Computed values

Crystal, Functional, Remark, Energy penalty for substitutional occupancy by Sc relative to its most stable state there [eV], "Relative energy of the substitutional Sc–vacancy pair on Rh sites, referenced to the most stable Sc state there [eV]", Sc interstitial(cy) energy relative to the Sc ground-state configuration there [eV]
Sc diffusion along the Σ5(310)[001] STGB in fcc Rh, r²SCAN, this method missed its lab check, 0.00, 1.23, 0.91